First-principles data

formula  system  functional  remark  coating thickness t (highest atom of the surface before coating to highest atom of the monolayer, H ignored) [Å]
bare rutile TiO₂(110)  ordered monolayer of the alcohol C18H38O (R-OH → RO* + H*, R = octadecyl, H* on a surface anion), 5.23 molecules/nm², 2 per cell  rev-vdW-DF2  this kind of calculation missed its lab check; sensitive to the slab's thickness; not every molecule is bonded to the surface; protons moved, so the layer isn't quite the equation's product  23.0
bare rutile SnO₂(110)  ordered monolayer of the phosphonic acid C11H25O3P (R-PO(OH)2 → RPO3H* + H*, R = undecyl, H* on a surface anion), 4.66 molecules/nm², 2 per cell  rev-vdW-DF2  this kind of calculation missed its lab check; sensitive to the slab's thickness; not every molecule is bonded to the surface; a proton has passed between the heads, so the equation gives their average form  14.1
adsorbate-free Co(0001) surface  ordered monolayer of the carboxylic acid C11H5F17O2 (R-COOH → RCOO* + ½ H2, R = 1H,1H,2H,2H-perfluorodecyl), 3.17 molecules/nm², 1 per cell  rev-vdW-DF2  this kind of calculation missed its lab check  13.9
clean RuAl(110)  ordered monolayer of the carboxylic acid C12H25NO2 (R-COOH → RCOO* + ½ H2, R = 11-aminoundecyl), 3.99 molecules/nm², 1 per cell  rev-vdW-DF2  this kind of calculation missed its lab check; r2SCAN+rVV10's magnetism here may be an artefact  13.3
clean MgO(100)  ordered monolayer of the amine C12H27N (R-NH2 → RNH2*, R = dodecyl), 4.55 molecules/nm², 2 per cell  rev-vdW-DF2  this kind of calculation missed its lab check  14.1
bare α-Al2O3(0001)  ordered monolayer of the carboxylic acid C12H25NO2 (R-COOH → RCOO* + H*, R = 11-aminoundecyl, H* on a surface anion), 5.11 molecules per nm², 1 per cell  rev-vdW-DF2  this kind of calculation missed its lab check  15.9
adsorbate-free Pt(111) surface  ordered monolayer of the carboxylic acid C9H18O2 (R-COOH → RCOO* + ½ H2, R = octyl), 3.75 molecules/nm², 1 per cell  rev-vdW-DF2  this kind of calculation missed its lab check  9.4
clean GaN(10-10)  ordered monolayer of the phosphonic acid C12H24F3O3P (R-PO(OH)2 → RPO3H* + H*, R = 12,12,12-trifluorododecyl, H* on a surface anion), 2.43 molecules/nm², 2 per cell  rev-vdW-DF2  this kind of calculation missed its lab check; protons moved, so the layer isn't quite the equation's product  10.8
bare wurtzite ZnO(10-10)  ordered monolayer of the phosphonic acid C12H24F3O3P (R-PO(OH)2 → RPO3H* + H*, R = 12,12,12-trifluorododecyl, H* on a surface anion), 2.39 molecules per nm², 2 per cell  rev-vdW-DF2  this kind of calculation missed its lab check; protons moved, so the layer isn't quite the equation's product  11.6
adsorbate-free Mo(110) surface  ordered monolayer of the alcohol C10H5F17O (R-OH → RO* + ½ H2, R = 1H,1H,2H,2H-perfluorodecyl), 2.38 molecules/nm², 1 per cell  rev-vdW-DF2  this kind of calculation missed its lab check  10.4
clean AlN(10-10)  ordered monolayer of the thiol C2H6S (R-SH → RS* + H*, R = ethyl, H* on a surface anion), 4.32 molecules/nm², 2 per cell  rev-vdW-DF2  this kind of calculation missed its lab check  3.9
bare Ag(111)  ordered monolayer of the sulfonic acid C6H6O3S (R-SO3H → RSO3* + ½ H2, R = phenyl), 4.63 molecules per nm², 2 per cell  rev-vdW-DF2  this kind of calculation missed its lab check  7.2